1. zinc-blende gallium phosphide [F-43m], vacancy-nitrogen pair (V_P–N_P), charge -1, atom: Ga with 1 N at 2.08 Å, 2 P at 2.44 to 2.60 Å and 1 Ga at 2.84 Å, 2.1 Å from the defect: PBEsol ΔSCF on r2SCAN geometries (remark: such values missed their lab check, which had only other elements; one k-point can split like atoms by about 0.3 eV) core-level Ga 2p binding-energy shift (relative to the perfect crystal) -0.45 eV
2. zinc-blende gallium arsenide, silicon-sulfur pair (Si_As–S_As), charge 0, atom: Ga with 1 Si at 2.37 Å, 2 As at 2.46 Å and 1 S at 2.54 Å, 2.4 Å from the defect: PBEsol ΔSCF on r2SCAN geometries (remark: such values missed their lab check, which had only other elements; one k-point can split like atoms by about 0.3 eV) core-level Ga 2p binding-energy shift (relative to the perfect crystal) 0.01 eV